Simulation summary

When GeSiBr (P-3m1, no. 164) is calculated with r2SCAN, over all directions, the mean electron mass is 0.17 electron masses.

When InGeSe (R-3m, no. 166) is calculated with HSE06 with spin-orbit coupling where it matters, over all directions, the mean electron mass is 0.08 electron masses.

When In2ZrS5 (P-3m1) is calculated with HSE06 with spin-orbit coupling where it matters, over all directions, the mean electron mass is 0.44 electron masses.

We ran HSE06 with spin-orbit coupling where it matters, over all directions on ZnWN2 (R3m, no. 160) and found that its mean electron mass is 0.43 electron masses.

When ScGeTe3 (R-3, no. 148) (carriers: electrons) is calculated with HSE06 with spin-orbit coupling where it matters, over all directions, the mean electron mass is 0.65 electron masses.

When Li2ZnGa2O5 (Cm) is calculated with r2SCAN, the mean electron mass is 0.43 electron masses.

We ran HSE06 with spin-orbit coupling where it matters, over all directions on TlGaF6 (R-3, no. 148) and found that its mean electron mass is 0.57 electron masses.

We ran r2SCAN on Zn5BeSe4Br4 (P-42m, no. 111) and found that its mean electron mass is 0.28 electron masses.

When ScSbS3 (Pnma, no. 62) (carriers: electrons) is calculated with HSE06 with spin-orbit coupling where it matters, over all directions, the mean electron mass is 0.48 electron masses.

We ran HSE06 with spin-orbit coupling where it matters on ZnGa2O4 spinel and found that its mean electron mass is 0.28 electron masses.

We ran HSE06 with spin-orbit coupling where it matters, over all directions on SiP (P-3m1, no. 164) and found that its mean electron mass is 0.39 electron masses.

When NiO2 (C2/m) is calculated with r2SCAN+U+rVV10, without spin-orbit coupling, over all directions, the mean electron mass is 1.26 electron masses.

We ran r2SCAN+rVV10, without spin-orbit coupling, over all directions on Ge3W4S11 (P-3) and found that its mean electron mass is 0.49 electron masses.

We ran HSE06 with spin-orbit coupling where it matters, over all directions on CuGa3P2S2 (Pm, no. 6) (carriers: electrons) and found that its mean electron mass is 0.23 electron masses.

When HfS2 (P63/mmc) is calculated with HSE06 with spin-orbit coupling where it matters, over all directions, the mean electron mass is 0.92 electron masses.

When Ca3PbS4 (I4/mmm, no. 139) is calculated with r2SCAN+rVV10, the mean electron mass is 0.38 electron masses.

We ran r2SCAN, over all directions on NdCrS3 (Pnma) and found that its mean electron mass is 0.52 electron masses.

We ran HSE06 with spin-orbit coupling where it matters on TlAlSe2 (I4/mcm, no. 140) (carriers: both) and found that its mean electron mass is 0.29 electron masses.

When ZnAl2S4 (Fd-3m) is calculated with r2SCAN+rVV10, without spin-orbit coupling, over all directions, the mean electron mass is 0.43 electron masses.

When NaSbSe2 (P3112, no. 151) (carriers: both) is calculated with HSE06 with spin-orbit coupling where it matters, over all directions, the mean electron mass is 0.36 electron masses.

We ran r2SCAN, without spin-orbit coupling, over all directions on Zn2SnSiN4 (Pc, no. 7) and found that its mean electron mass is 0.23 electron masses.

When InSiPSe (R3m, no. 160) is calculated with HSE06 with spin-orbit coupling where it matters, over all directions, the mean electron mass is 0.37 electron masses.

When PbZnF6 (R-3, no. 148) is calculated with HSE06 with spin-orbit coupling where it matters, the mean electron mass is 0.66 electron masses.

When Ba2PbTiO6 (Fm-3m, no. 225) is calculated with r2SCAN, without spin-orbit coupling, over all directions, the mean electron mass is 0.38 electron masses.

We ran HSE06 with spin-orbit coupling where it matters, over all directions on Sc2GeSe4 (R-3m, no. 166) and found that its mean electron mass is 0.39 electron masses.

We ran HSE06 with spin-orbit coupling where it matters on normal spinel MgGa2O4 and found that its mean electron mass is 0.31 electron masses.

We ran r2SCAN, without spin-orbit coupling, over all directions on Mg4HfN4 (P-1, no. 2) and found that its mean electron mass is 0.35 electron masses.

We ran HSE06 with spin-orbit coupling where it matters, over all directions on BePt2S3 (I-4m2) (carriers: both) and found that its mean electron mass is 0.45 electron masses.

When Na2Cd3Si3O10 (C2/c, no. 15) is calculated with HSE06 with spin-orbit coupling where it matters, the mean electron mass is 0.43 electron masses.

When Li2TiS3 (C2/m, no. 12) is calculated with HSE06 with spin-orbit coupling where it matters, over all directions, the mean electron mass is 0.96 electron masses.

When Ag2BeSiO4 (I-4, no. 82) is calculated with HSE06 with spin-orbit coupling where it matters, the mean electron mass is 0.43 electron masses.

When ZnGa3ON3 (R3m, no. 160) is calculated with HSE06 with spin-orbit coupling where it matters, over all directions, the mean electron mass is 0.21 electron masses.